Calculated properties

LiIrF4 (P2/c), no spin by r2SCAN → density 6.83 g cm⁻³, E_coh per atom 4.10 eV/atom
Hf3Ta4C6Cl2 (P-3m1) by r2SCAN+rVV10 → density 11.74 g cm⁻³, formation energy with respect to competing phases 46 meV/atom, E_coh per atom 7.91 eV/atom, electronic DOS g(EF) 0.21 per eV per atom
InTiCl3 (C2/c) by r2SCAN+U+rVV10 → density 3.51 g cm⁻³, formation energy with respect to competing phases 29 meV/atom
MnSbO4 (P2_1/c) by r2SCAN+U → density 5.91 g cm⁻³
Hg3PI3 (Pm) by r2SCAN+rVV10 → density 7.16 g cm⁻³, formation energy with respect to competing phases 47 meV/atom, E_coh per atom 1.67 eV/atom
KNiCrF6 (P4mm) by r2SCAN+U → density 3.56 g cm⁻³, formation energy with respect to competing phases 62 meV/atom
PdICl (P2_1/c) by r2SCAN+rVV10 → density 5.46 g cm⁻³, formation energy with respect to competing phases 3 meV/atom, E_coh per atom 2.89 eV/atom
FePdOCl3 (P2_1/m) by r2SCAN+U+rVV10 → density 4.01 g cm⁻³, formation energy with respect to competing phases 22 meV/atom
YBe2F7 (Cmmm) by PBE → density 1.86 g cm⁻³, formation energy with respect to competing phases 16 meV/atom, E_coh per atom 5.56 eV/atom
Au3In2 (P-3m1) by r2SCAN → density 12.85 g cm⁻³, E_coh per atom 3.23 eV/atom, electronic DOS g(EF) 0.26 per eV per atom
TlI7 (P2_1/m) by r2SCAN+rVV10 → density 5.23 g cm⁻³, E_coh per atom 1.70 eV/atom
Li2Be9H20 (I-4) by r2SCAN → density 0.75 g cm⁻³, formation energy with respect to competing phases 18 meV/atom